Simulation summary

first transition state in the aqueous oxidation of the Si-Si bond of Si(SiH3)3-SiH3 (a cluster model of silicon) by H2O2, 3 further explicit waters, etchant at 1 mol/L, multistep oxidation; at this point: Si-O forms and 2 H transfers | B3LYP-D4/C-PCM | Si–Si distance to the leaving group: 2.353 angstrom | abs(ν_imag): 352 cm^-1
the first transition state in the aqueous cleavage of the Si-Si bond of Si(OH)3-SiH3 (a cluster model of silicon) by H2F3⁻, 3 further explicit waters, etchant at 1 mol/L, associative path; at this point: Si-F forms | B3LYP-D4/C-PCM | Si–Si distance to the leaving group: 2.337 angstrom | abs(ν_imag): 40 cm^-1 | r(Si–F, forming): 2.641 angstrom | attack angle relative to the bond to the leaving group: 77 °
first intermediate in the aqueous cleavage of the Si-Si bond of Si(OH)F-Si on an edge of a ten-atom cage cut from silicon and capped with H, as on a (100) face (a cluster model of silicon) by HF2⁻, 3 further explicit waters, etchant at 1 mol/L, associative path; at this point: adduct | B3LYP-D4/C-PCM | Si–Si distance to the leaving group: 2.357 angstrom
aqueous Si(SiH3)(OH)F-SiH3, before any attack on the bond shown by the dash | B3LYP-D4/C-PCM | Si–Si distance to the leaving group: 2.352 angstrom
first intermediate in the aqueous cleavage of the Si-Si bond of Si(OH)3-SiH3 (a cluster model of silicon) by F⁻, 4 further explicit waters, etchant at 1 mol/L, associative path; at this point: adduct | B3LYP-D4/C-PCM | Si–Si distance to the leaving group: 2.357 angstrom | Si-F bond length (entering group): 1.783 angstrom | entering group–reaction centre–leaving group bond angle: 87 °
first intermediate in the aqueous cleavage of the Si-Si bond of SiH2-SiH2 in the ring SiH2(SiH2)5 (a cluster model of amorphous silicon) by OH⁻, 3 further explicit waters, etchant at 1 mol/L, associative path; at this point: adduct | B3LYP-D4/C-PCM | Si–Si distance to the leaving group: 2.588 angstrom | Si-O bond length (entering group): 1.836 angstrom | entering group–reaction centre–leaving group bond angle: 177 °
the first transition state in the aqueous cleavage of the Si-Si bond of SiH2(OH)-SiH2SiH3 (a cluster model of silicon) by OH⁻, 3 further explicit waters, etchant at 1 mol/L, associative path; at this point: Si-O forms | B3LYP-D4/C-PCM | Si–Si distance to the leaving group: 2.340 angstrom | abs(ν_imag): 84 cm^-1 | r(Si–O, forming): 2.582 angstrom | attack angle relative to the bond to the leaving group: 78 °
the intermediate in the aqueous oxidation of the Si-Si bond of Si(BH3⁻)(SiH3)(OH)-SiH3 (a cluster model of silicon with boron) by HO2⁻, 3 further explicit waters, etchant at 1 mol/L, multistep oxidation; at this point: with the bond whole | B3LYP-D4/C-PCM (remark: continuum solvation is poor at so high a charge) | Si–Si distance to the leaving group: 2.362 angstrom
second transition state in the aqueous cleavage of the Si-Si bond of SiH(OH)-SiH2 in the ring SiH(OH)(SiH2)3 (a cluster model of amorphous silicon) by OH⁻, 3 further explicit waters, etchant at 1 mol/L, associative path; at this point: Si-Si breaks | B3LYP-D4/C-PCM | Si–Si distance to the leaving group: 2.748 angstrom | abs(ν_imag): 126 cm^-1
the second intermediate in the aqueous cleavage of the Si-Si bond of SiH2(OH)-Si(SiH3)3 (a cluster model of silicon) by HF2⁻, 3 further explicit waters, etchant at 1 mol/L, associative path; at this point: with the bond broken and a new group on the center | B3LYP-D4/C-PCM | Si–Si distance to the leaving group: 4.764 angstrom | Si-F bond length (entering group): 1.630 angstrom | entering group–reaction centre–leaving group bond angle: 146 °
first transition state in the aqueous oxidation of the Si-Si bond of SiH(OH)2-SiH3 (a cluster model of silicon) by H2O2, 3 further explicit waters, etchant at 1 mol/L, multistep oxidation; at this point: Si-O forms and 3 H transfers | B3LYP-D4/C-PCM | Si–Si distance to the leaving group: 2.379 angstrom | abs(ν_imag): 611 cm^-1 | r(Si–O, forming): 1.879 angstrom | attack angle relative to the bond to the leaving group: 83 °
first transition state in the aqueous cleavage of the Si-Si bond of SiH(OH)2-SiH3 (a cluster model of silicon) by HF, 3 further explicit waters, etchant at 1 mol/L, associative path; at this point: Si-F forms and H transfer | B3LYP-D4/C-PCM | Si–Si distance to the leaving group: 2.343 angstrom | abs(ν_imag): 139 cm^-1 | r(Si–F, forming): 2.206 angstrom | attack angle relative to the bond to the leaving group: 78 °
first transition state in the aqueous cleavage of the Si-Si bond of Si(OH)3-SiH3 (a cluster model of silicon) by OH⁻ with N(CH3)4⁺, 3 further explicit waters, etchant at 1 mol/L, its parts already together, associative path; at this point: Si-O forms | B3LYP-D4/C-PCM | Si–Si distance to the leaving group: 2.336 angstrom | abs(ν_imag): 139 cm^-1 | r(Si–O, forming): 2.421 angstrom | attack angle relative to the bond to the leaving group: 76 °
intermediate in the aqueous cleavage of the Si-Si bond of SiH-Si under the dimer of a nine-atom cage cut from Si(100) and capped with H (a cluster model of silicon) by HF2⁻, 3 further explicit waters, etchant at 1 mol/L, direct path with no adduct; at this point: with the bond broken and a new group on the center | B3LYP-D4/C-PCM | Si–Si distance to the leaving group: 3.775 angstrom | Si-F bond length (entering group): 1.671 angstrom | entering group–reaction centre–leaving group bond angle: 171 °
second intermediate in the aqueous cleavage of the Si-Si bond of SiHF-Si on an edge of a ten-atom cage cut from silicon and capped with H, as on a (100) face (a cluster model of silicon) by water, 3 further explicit waters, in pure water, associative path; at this point: with the bond broken and a new group on the center | B3LYP-D4/C-PCM | Si–Si distance to the leaving group: 4.246 angstrom | Si-O bond length (entering group): 1.645 angstrom | entering group–reaction centre–leaving group bond angle: 40 °
first transition state in the aqueous oxidation of the Si-Si bond of Si(SiH3)2(OH)-SiH3 (a cluster model of silicon) by H2O2 with HCl, 3 further explicit waters, etchant at 1 mol/L, its parts already together, multistep oxidation; at this point: Si-O forms and H transfer | B3LYP-D4/C-PCM | Si–Si distance to the leaving group: 2.358 angstrom | abs(ν_imag): 229 cm^-1 | r(Si–O, forming): 2.071 angstrom | attack angle relative to the bond to the leaving group: 84 °